First-principles data

| Formula | Space group | Functional | Result |
|---|---|---|---|
| MnPtCuGa | F-43m | r2SCAN | average Mn Bader charge 0.88 e; average Pt Bader charge -1.34 e; average Cu Bader charge -0.03 e; average Ga Bader charge 0.50 e |
| orthorhombic Nb₅Ga intermetallic | Cmmm | r2SCAN | average Nb Bader charge 0.17 e; average Ga Bader charge -0.85 e |
| orthorhombic V₃W intermetallic | Immm | r2SCAN | average V Bader charge 0.41 e; average W Bader charge -1.24 e |
| CaLa2Ag2Al7 | R-3m | r2SCAN | average Ca Bader charge 1.40 e; average La Bader charge 1.10 e; average Ag Bader charge -1.41 e; average Al Bader charge -0.11 e |